DFT results

compound  system  functional  remark  mean length of the stretching bonds [Å]
OH-terminated α-cristobalite SiO2(101) with 4.9 single Si-OH groups per nm²  band of the antisymmetric Si-O stretch of O bonded to two Si and Y (one mode per cell) at the reacting site after the step Y-O-H* + HfCl4 → Y-O-HfCl3* + HCl (earlier: YCp3 binds at O-H and loses Cp as CpH, then H2O replaces the grafted group's Cp with OH, releasing CpH (twice)), 1.6 nm² cell  GGA-PBEsol  another conformer than in r2SCAN+rVV10; one OH had gained or lost an atom beforehand, which the equation doesn't show; the product may have lower forms  1.658